According to ωB97X-D3(BJ), the gas-phase oxidative addition of SiH2Cl2 to Ru(CH2CHCHCH2)(CO)2 to form RuH(CH2CHCHCH2)(SiHCl2)(CO)2 (remark: a species has a lower, rearranged form; the path may end in a higher isomer of the product) has a r(Si···H) in the product (cleaved bond) of 3.97 Å, a BO_Mayer(Si–H) of the broken bond in the product of 0.00, a length of the newly formed Ru–Si bond in the product of 2.40 Å, a MBO(Ru–Si) for the new bond in the product of 0.81, a length of the newly formed Ru–H bond in the product of 1.63 Å and a MBO(Ru–H) for the new bond in the product of 0.74.

According to r2SCAN+rVV10//rev-vdW-DF2, the reaction CH2C(O)CHC(C)O* → CH2C(O)CHCC* + O* on Ru(10-11) (remark: not checked against measurements) has a ΔE_rxn (species adsorbed separately) of -0.77 eV.

At the RPBE ΔSCF on r2SCAN+rVV10 geometries level, a Ru atom (bonded to 4 O) of intact adsorbed RuO4 on Ir(111)-(2×2) with 0.25 ML of O in fcc sites (surface concentration Γ = 0.98 nm⁻²) (remark: not checked against measurements; a bond of the surface opens; less sure for a transition metal in a compound) shows a Ru 3d5/2 binding energy shift relative to Ru bonded to 4 O in gas-phase RuO4, with the work function of the adsorbate-free surface added of -7.15 eV.

According to RPBE//r2SCAN+rVV10, the etch step *MoOCl2 + *Cl → MoOCl3(g) (the Mo is an adatom, and takes Cl from the terrace) on Mo(110) + 3.6 Cl nm⁻² (terrace) (1.12 nm² supercell) (remark: not checked against measurements; the open-shell product is less sure; the product is barely a minimum) has an energy of the desorbed gaseous product relative to its adsorbed state of 2.48 eV.